Calculated properties

Li2TlAsI6 [R-3] / PBE0 / calculated minimum direct band gap 3.329 eV
LiGeBiS3 [P3m1] / r²SCAN / calculated minimum direct band gap 1.429 eV
PbI2, two-dimensional (2D) nanosheet, biaxially strained in plane by -1% / rSCAN / calculated minimum direct band gap 3.248 eV
CaIn2Se4 [P-42m] / HSE06 / calculated minimum direct band gap 2.162 eV / shear modulus (VRH average) 8.03 GPa / E_VRH 21.96 GPa / C11 37.24 GPa / C12 32.23 GPa / C13 18.24 GPa
Sr3MoS6 [C2/m] / HSE06 / calculated minimum direct band gap 0.716 eV
Pb2ZnGe2O7 [P-421m], at 9 gigapascals / WC / calculated minimum direct band gap 2.066 eV
SrY2Te4 [P2/m] / HSE06 / calculated minimum direct band gap 1.373 eV / shear modulus (VRH average) 20.49 GPa / E_VRH 50.68 GPa / Poisson's ratio (Voigt–Reuss–Hill average) 0.236 / polycrystalline P-wave velocity 3.450 km/s / transverse acoustic velocity vT in polycrystalline form 2.027 km/s
PdSiSe3 [C2/m], +2% uniaxial strain parallel to [100] / DSH / calculated minimum direct band gap 2.475 eV
ordered Sn1.5Ge1.5Cl8 [P1], ε = +4.5% along [100], all other strain components zero / rVV10 / calculated minimum direct band gap 1.329 eV
Cs2CoSeSF [Cm], +2% uniaxial strain parallel to [11-20] / PBEsol / calculated minimum direct band gap 0.748 eV
InSH [Pm], -1% uniaxial strain parallel to [001] / SCAN+rVV10 / calculated minimum direct band gap 2.086 eV
rhombohedral InSe, ε_biax = -2.4% in the (10-10) plane / evGW0@r2SCAN / calculated minimum direct band gap 1.361 eV [measured: unstrained InSe (rhombohedral, R3m): smallest direct gap = 1.35 eV]